Computed values

bare m-HfO2(-111) surface, N atom (in C8H24N4Ta; bonded to 2 C and Ta; N-C 1.45 to 1.46 Å, N-Ta 2.02 Å) of the adsorbed product of the step Ta(NMe2)5 → Ta(NMe2)4* + NMe2*, coverage 0.76 per nm² by PBEsol ΔSCF on r2SCAN+rVV10 geometries (remark: not checked against measurements; the product may have lower forms) => nitrogen 1s core-level binding-energy shift relative to N bonded to 2 C and Ta in gaseous Ta[N(CH3)2]5, mean of 5 atoms of this kind 0.40 eV
Si3N4/GaN structure with polar interfaces, N atom (bonded to 3 Si at 1.66 to 1.73 Å; 2.3 Å from the defect's centre; 3.9 Å into the amorphous Si3N4 from the interface at the N face (000-1) of GaN) at an N vacancy (charge -1; 4.0 Å into the amorphous Si3N4 from the interface at the N face (000-1) of GaN) in a stack by PBEsol ΔSCF on HSE06 geometries (remark: atoms' shifts narrowly missed their lab check; one small model of the interface; a bond of the stack has broken; includes this model's interface dipole) => shift in the nitrogen 1s core-electron binding energy from its mean inside the pristine GaN -0.75 eV, N 1s initial-state shift with respect to the average binding energy in the interior of the GaN without the defect -1.62 eV, core-hole relaxation part of the N 1s chemical shift with respect to the mean line inside the defect-free GaN 0.87 eV